Computed values

[rSCAN] Cu4ZnCdO8 (space group No. 216): net spin moment = 0.57 μB per atom
[DFT-HSE06] yavapaiite-type SrGeP2O8 (space group No. 12), +2.4% biaxial strain parallel to (001): calculated bandgap = 6.02 eV
[mBEEF] Nb4CoNi3Si4 (space group No. 6) (remark: doubtful: it includes the strain energy of another functional's geometry): enthalpy of formation = -0.70 eV atom⁻¹
[N12] TiRh (space group Pmma): density of states within about 0.4 eV of the Fermi energy = 1.067 states/eV per atom
[CHGNet 0.3.0 (machine-learned potential)] Rb2TeCl4Br2 (space group I4/mmm), +0.8% uniaxial strain along [110]: volume per atom = 34.3 A^3/atom
[rMS-RPBEl] YWO4 (space group No. 88), pressure: 12 GPa: calculated bandgap = 0.00 eV
[DFT-HSE06] hexagonal Y2O3 (space group No. 164), -2.4% axial strain in the [1-100] direction: electron effective mass = 0.76 m₀
[DFT-PBEsol] NpSb (space group P4/mmm): unit-cell edge length a = 3.951 angstrom, c-axis lattice parameter = 3.093 angstrom, ρ_calc = 12.34 g/cc, mean nearest-neighbour distance = 3.093 angstrom